First-principles data

Task: estimate the DFT (r2SCAN) result for a (100) slab of half-Heusler YPdBi (F-43m).
Answer: Ead (intact H2S, r2SCAN) -0.73 eV

Task: estimate the DFT (r2SCAN) result for a (102) slab of CoNiPt2 (P4/mmm).
Answer: Ead (intact H2S, r2SCAN) -0.75 eV

Task: estimate the DFT (r2SCAN) result for the (112) surface of Pd5InAs (P4/mmm).
Answer: Ead (intact H2S, r2SCAN) -0.85 eV

Task: estimate the DFT (r2SCAN) result for a (0001) slab of Zr6PtBi2 (P-62m).
Answer: Ead (intact H2S, r2SCAN) -1.04 eV

Task: estimate the DFT (r2SCAN) result for a (210) slab of GdNiZn (Pnma).
Answer: Ead (intact H2S, r2SCAN) -0.65 eV

Task: estimate the DFT (r2SCAN) result for a (111) slab of CeNiB4 (I4/mmm).
Answer: Ead (intact H2S, r2SCAN) -0.65 eV

Task: estimate the DFT (r2SCAN) result for a (101) slab of LaPd2Ga (Pnma).
Answer: Ead (intact H2S, r2SCAN) -0.73 eV

Q: What does DFT (r2SCAN) give for the (101) surface of Ba3Pd2Zn (Pnma)?
A: The Ead (intact H2S, r2SCAN) is -0.42 eV.

Q: What does DFT (r2SCAN) give for a (301) slab of CrPd8 (I4/mmm)?
A: The Ead (intact H2S, r2SCAN) is -0.86 eV.

Task: estimate the DFT (r2SCAN) result for a (101) slab of L10 PdZn.
Answer: Ead (intact H2S, r2SCAN) -0.29 eV

Q: What does DFT (r2SCAN) give for the (10-10) surface of PuPt5 (P6/mmm)?
A: The Ead (intact H2S, r2SCAN) is -1.14 eV.

Task: estimate the DFT (r2SCAN) result for the (100) surface of CaYPt4Si4 (P4mm).
Answer: Ead (intact H2S, r2SCAN) -0.91 eV

Q: What does DFT (r2SCAN) give for a (110) slab of BaPd2Zn3 (Cmcm)?
A: The Ead (intact H2S, r2SCAN) is -0.75 eV.

Q: What does DFT (r2SCAN) give for the (101) surface of Ni2HfSi (Pnma)?
A: The Ead (intact H2S, r2SCAN) is -1.00 eV.

Task: estimate the DFT (r2SCAN) result for a (100) slab of NbWNi6 (Pmm2).
Answer: Ead (intact H2S, r2SCAN) -0.92 eV

Task: estimate the DFT (r2SCAN) result for the (010) surface of NiB (Cmcm).
Answer: Ead (intact H2S, r2SCAN) -0.45 eV

Task: estimate the DFT (r2SCAN) result for a (111) slab of Pd7In (Fm-3m).
Answer: Ead (intact H2S, r2SCAN) -0.80 eV

Q: What does DFT (r2SCAN) give for a (110) slab of WPt8 (I4/mmm)?
A: The Ead (intact H2S, r2SCAN) is -0.84 eV.

Task: estimate the DFT (r2SCAN) result for a (13-1) slab of Ni7Pt5 (P2).
Answer: Ead (intact H2S, r2SCAN) -0.72 eV